Simulation summary

Os impurity in TaN [#189] (chemical potentials bounded by the elemental phases or spontaneous vacancy formation, competing compounds not considered) was studied in PBEsol on r2SCAN geometries (remark: the same calculation in r2SCAN missed its lab check; may not be converged with the cell's size; this route is in doubt), where its equilibrium activation energy Q for diffusion via Ta vacancies in the Ta-rich limit, measured from its lowest-energy site equals 6.41 eV and its N-rich equilibrium activation enthalpy of diffusion via V_Ta, with its most stable site as the zero of energy equals 3.73 eV.